Calculations on BaSr4Mg (P4/mmm) with r²SCAN yield a magnetization M of 0.01 Bohr magnetons per atom. Calculations on GdBi2O4I (P4/mmm) with r²SCAN yield a DOS effective mass md* of the conduction band of 0.26 m0, a NC (300 K) of 3.3e+18 cm⁻³, an energy separation to the next conduction band of the same spin of 1.56 eV, a hole effective mass of 0.77 m0, a hole DOS mass mdh of 3.3 m0 and a Nv at room temperature of 1.5e+20 cm⁻³. Calculations on Y2IrPtSi4 (Amm2) with r²SCAN yield a DOS at the Fermi level of 0.32 per eV per atom. With r2SCAN+U, we obtain for Mg30AlVO32 (P4/mmm) a second-order elastic constant C11 of 311 GPa, a second-order elastic constant C12 of 90.6 GPa, a second-order elastic constant C13 of 98.9 GPa, a second-order elastic constant C33 of 285 GPa, a second-order elastic constant C44 of 144 GPa and a second-order elastic constant C66 of 153 GPa. Calculations on BaRhH3 (C222_1) with r²SCAN yield an electron effective mass along a of 0.18 m0, a conduction-band effective mass along c of 0.42 m0 and an effective mass of electrons along the crystallographic b axis of 2.7 m0. Calculations on alpha-PbSnF4 (P4/nmm) with r2SCAN+rVV10 yield a mean Bader basin volume V_Bader of Pb of 19.7 Å³, a mean Bader basin volume V_Bader of Sn of 22.4 Å³ and a mean Bader basin volume V_Bader of F of 12.9 Å³. With r2SCAN+rVV10, we obtain for C8H8HoNO9 (P-1) a Pugh's ratio B/G of 2.00, a longitudinal speed of sound of 4.42 km s⁻¹, a speed of sound (transverse waves) of 2.42 km s⁻¹, an average sound velocity of 2.70 km s⁻¹, a Debye temperature of 378 K and a κ_min of 1.1 W/mK. With r2SCAN shifted to the HSE06 gap, we obtain for AgCrTiSe4 (Ima2) a real part of the refractive index for E ∥ a at 589 nm of 3.19, a n (E ∥ b, λ = 589 nm) of 3.28 and a n (E ∥ c, λ = 589 nm) of 3.64.